When PO* → O* + P* on Ru(10-15) is calculated with harmonic transition-state theory on optB88-vdW//rev-vdW-DF2 (remark: the same calculation in rev-vdW-DF2 missed its lab check on barriers), the lg(k_fwd/s⁻¹) at 200 °C is 7.8, the lg(k_fwd/s⁻¹) at 300 °C is 8.6, the lg(k_fwd/s⁻¹) at 400 °C is 9.2 and the base-10 logarithm of the per-site reverse rate constant in s⁻¹ at 300 °C and unit coverages is 0.2.
When the reaction Al(CH3)2I* → Al(CH3)I* + CH3* on Mo(321) is calculated with harmonic transition-state theory on r²SCAN+rVV10//rev-vdW-DF2 (remark: the same calculation in rev-vdW-DF2 missed its lab check on barriers; the saddle is mainly another motion than the bond's breaking; a reactant or product has no intact minimum; further bonds break past the saddle), the lg(k_fwd/s⁻¹) at 200 °C is 12.2, the lg(k_fwd/s⁻¹) at 300 °C is 12.3, the lg(k_fwd/s⁻¹) at 400 °C is 12.4 and the log10 of the reactive sticking coefficient at 300 °C is 0.0.